Computed values

InGa<sub>5</sub>Se<sub>3</sub>Te<sub>2</sub>S, two-dimensional structure by revPBE (remark: doubtful: it includes the strain energy of another functional's geometry) => ΔE<sub>mix</sub> vs. isostructural 2D In<sub>6</sub>Se<sub>3</sub>Te<sub>2</sub>S and 2D Ga<sub>6</sub>Se<sub>3</sub>Te<sub>2</sub>S 11.39 meV per atom